{"formula": "the gas-phase reaction SiH3(NSi2H6) → SiH(NSi2H6) + H2", "case": "NSi2H6: disilylamido", "xc": "ωB97M-V//PBE0-D3(BJ)", "molar enthalpy of reaction, Δ_rH_m, at 298 K [kJ mol⁻¹]": 171.1, "free energy change ΔG for the reaction at 298 K, 1 bar [kJ mol⁻¹]": 136, "free energy change ΔG for the reaction at 500 K, 1 bar [kJ mol⁻¹]": 109, "free energy change ΔG for the reaction at 700 K, 1 bar [kJ mol⁻¹]": 82}
{"formula": "the gas-phase oxidative addition Ru(chd)(CO)2 + NH3 → RuH(NH2)(chd)(CO)2", "case": "chd: 1,3-cyclohexadiene", "xc": "PW6B95-D3(BJ)//ωB97X-D3(BJ)", "remark": "the same calculation in ωB97M-V missed its lab check on transition metals' reaction enthalpies", "H(products) − H(reactants) at 298 K [kJ mol⁻¹]": 29.3}